{"formula": "PuTh2Cs3Se6", "sg": "C2/m, no. 12", "xc": "r2SCAN+rVV10", "volume [Å³ per atom]": 33.7}